Simulation summary

compound; symmetry; system; functional; remark; result
clean Mo(110); -; "surface Mo atom (bonded to H and 10 Mo, and to C of the adsorbate; level with the adsorbate-free surface's top heavy atom; one of 3 alike) beside intact adsorbed Hf(MeCp)2Me(OMe), coverage 0.65 per nm²"; RPBE ΔSCF on r2SCAN+rVV10 geometries; "its lab check passed, but had no case like this; partly dissociated, with a bond stretched by over 18%; at best metastable, as a reacted form is lower"; "E_B(Mo 3d5/2) (E_F = 0, calibrated to one experimental line) 227.66 eV; Mo 3d5/2 chemical shift referenced to the substrate's own Mo 3d5/2 line -0.24 eV"
Al (aluminum); Fm-3m, cubic; As randomly substituted for Al, 2.9 per 100 lattice sites; PBEsol; -; "atomic RMSD from ideal lattice sites 0.03 Å; largest eigenvalue of the strain tensor relative to the volume-matched perfect crystal, in any cell, accurate to within 2 points 0.9 %"
O diffusion into the Si-terminated NbSi2(10-12) surface; -; 1.0 O atoms/nm², from its most stable site on the surface to that up to 2.15 Å deep; r2SCAN+rVV10 on rescaled rev-vdW-DF2 geometries; "not checked against measurements; the saddle leads to a state with a displaced host atom"; overall classical barrier height (ZPE excluded) 2.31 eV
Si (silicon); -; substitutional Al neighboring substitutional Sn, net spin 1 μB at charge 0 and 0 μB at charge -1; HISS + one-dimensional multiphonon theory with HSE06 coupling; "the pair isn't bound at some charges; from an extrapolated curve; near or past the s-wave limit, so it only shows fast capture; such values missed their lab check badly, and real capture can be far faster"; hole-capture cross section of the -1 charge state at room temperature, direct multiphonon process 1.8e-13 cm²
4H-silicon carbide; -; Ir-on-Si substitution, 4H polytype, charge -2, spin 3/2, on the hexagonal site of Si, about C3v symmetry, nucleus: Si with 4 C at 1.83 to 1.90 Å, 3.07 Å from the atom with the most spin, mean of 6 alike; r2SCAN on HSE06 geometries; the isotropic part lacks core polarization; "²⁹Si isotropic hf coupling (A_xx + A_yy + A_zz)/3 -5.61 MHz; axial component b of the ²⁹Si hyperfine tensor (A∥ = a + 2b) -0.23 MHz"
IrSi; Pnma; I trapped at a vacancy of Ir, I next to 6 Si and 4 Ir; PBEsol on rescaled r2SCAN geometries; "not checked against measurements; the lowest interstitial has a host atom off its site, which may take a high barrier to reach; the small cell strains the interstitial, raising its energy"; "ZPE-uncorrected E_bind(I_i–vacancy) with attraction taken as positive 2.42 eV; zero-point-corrected vacancy binding energy E_bind of interstitial I (ZPE from r2SCAN, positive when binding is favorable) 2.43 eV"
amorphous In-Ga-Zn oxide (In:Ga:Zn = 2:3:1); -; O atom (bonded to 3 In and 1 Ga at 1.89 to 2.23 Å), defect-free, quenched sample 3; HSE06 on r2SCAN geometries; "such values missed their lab check; a learned potential made the glass"; NQCC C_Q for ¹⁷O -2.64 MHz
amorphous InGaZnO4 surface carrying 6.9 × 10¹⁴ OH/cm²; -; band of the umbrella of CH3 bonded to Si (2 modes per cell) at the reacting site before the step O-H* + O-SiMe2(NMe2)* → (O)2SiMe2* + HNMe2 (earlier: SiMe2(NMe2)2 binds at O-H and loses NMe2 as HNMe2), 1.2 nm² cell; r2SCAN+rVV10; "such values missed their lab check in r2SCAN+rVV10; one small patch, and a learned potential made the glass"; "lower end of the band's harmonic frequency range 1263 1/cm; harmonic vibrational frequency of the band's highest mode 1270 1/cm; harmonic infrared absorption frequency for surface-normal polarisation 1263 1/cm; ν̃_harm for in-plane polarised light 1270 1/cm"
non-crystalline In–Ga–Zn oxide with [In]:[Ga]:[Zn] = 1:1:4; -; "In atom (with a share of the trapped electrons; neighbours O at 2.14, 2.22, 2.23 and 2.26 Å; nearest metal Zn at 2.63 Å; 4.28 Å from the defect) at interstitial H (charge -1; as a hydroxyl; nearest metals Zn at 2.3 Å, Zn at 2.7 Å, Zn at 2.7 Å, Ga at 2.8 Å and In at 2.8 Å)"; HSE06 on r2SCAN geometries; "such values missed their lab check, which had only other elements; a learned potential made the glass; metals trap two of the electrons, and in HSE06 such forms are almost never as stable as charge +1; includes a lasting rearrangement of the glass"; "¹¹⁵In quadrupolar coupling constant C_Q -280 MHz; quadrupolar asymmetry 0.44"
the aqueous oxidation of the Ge-H bond of GeH2(GeH3)-H (a cluster model of germanium) by peracetic acid with HF; -; 3 further explicit waters, etchant at 1 mol/L, its parts already together, one-step oxidation; B3LYP-D4/C-PCM; "this method missed its lab check; B3LYP-D4 and ωB97M-V disagree, so the saddle may be misplaced; ωB97M-V's barriers for Ge and SiGe are far above those from measured etch rates"; ΔG at 25 °C from the lower to the upper of the two points defining the ωB97M-V barrier 90.1 kJ/mol
NiSi2 (nickel disilicide); Fm-3m, cubic; Mo impurity, rich limits set by the pure elements or spontaneous vacancies, ignoring other compounds; RPBE on r2SCAN geometries; "the same calculation in r2SCAN missed its lab check; this route is in doubt"; "equilibrium E_a for Ni-vacancy-assisted diffusion from the ground-state site, Ni-rich 6.23 eV; equilibrium activation energy for diffusion by the Ni vacancy mechanism, relative to its most stable site (Si-rich limit) 4.35 eV"
ZnO (space group P6_3mc) doped with 5.9×10²⁰ cm⁻³ of S replacing 1.39% of the O atoms; -; periodic array of neutral dopants, at the undoped r2SCAN lattice, no spin-orbit coupling; TASK on r2SCAN geometries; not checked against measurements; "doping-induced valence band edge shift (aligned at the host cores) 0.026 eV; band-unfolding weight of the VBM state 97 %; atom-projected weight of S at the valence band edge E_V 2.7 %; E_C(doped) − E_C(undoped) with the host cores aligned 0.049 eV; Bloch spectral weight of the CB edge 99 %; sulfur character of the conduction band edge 0.7 %"
H-terminated Ge(001)-(2×1) except at the reaction site; -; reaction Si2Cl6(g) → SiCl3* + SiCl3* (dissociative adsorption) at the two atoms of one dimer (bare Ge and bare Ge), 2.56 nm² cell; HSE06-D3(BJ)//r2SCAN+rVV10; "r2SCAN+rVV10 missed its lab check on barriers; a higher saddle may lie on the way; a lower path may exist; other bonds change too"; "forward barrier from an intermediate state 2.06 eV; E_TS − E(separated reactants) 0.10 eV; activation energy for the back reaction 2.88 eV"
bond scission in AlH(CH3)2* to give AlH(CH3)* and CH3* on Al-terminated RuAl(100) with a pre-existing Ru adlayer of 22.3 atoms per nm²; -; 1.07 nm² cell; harmonic transition-state theory on rev-vdW-DF2; "this method missed its lab check on clean surfaces' barriers; a bond is so stretched that an adsorbate may be little more than its pieces; the program warned about an electronic state; an adsorbed state may be short-lived; it may split as it lands; the layer has a lower arrangement that the search missed; the layer is metastable; further bonds break past the saddle"; "base-10 logarithm of the forward reaction rate constant in s⁻¹ at 200 °C 12.4; base-10 logarithm of the forward reaction rate constant in s⁻¹ at 300 °C 12.5; base-10 logarithm of the forward reaction rate constant in s⁻¹ at 400 °C 12.6"
Si0.5Ge0.5(100)-(2×1), with one H on each dimer atom; -; "band of the antisymmetric deformation of CH3 bonded to C (mixed with the scissor of CH2 bonded to C and N; antisymmetric deformation of CH3 bonded to N; 8 modes per cell) at the reacting site after the step Si-H* + Hf(NEtMe)4 → Si-Hf(NEtMe)3* + HNEtMe, 1.2 nm² cell"; rev-vdW-DF2; "one random arrangement of the alloy; the product may have lower forms"; harmonic band position averaged over modes with intensities as weights 1434 1/cm
gaseous GaCl2(NC4H8); -; name: dichloro(pyrrolidino)gallium; binary-encounter-Bethe (BEB) theory on G0W0 levels//ωB97X-D3(BJ); not checked against measurements; "total electron-impact ionization cross section Q_ion(10 eV) 0.139 Å²; total electron-impact ionization cross section Q_ion(12 eV) 0.495 Å²; total electron-impact ionization cross section Q_ion(15 eV) 3.04 Å²; total electron-impact ionization cross section Q_ion(20 eV) 8.09 Å²; total electron-impact ionization cross section Q_ion(30 eV) 15.2 Å²; total electron-impact ionization cross section Q_ion(50 eV) 21.0 Å²"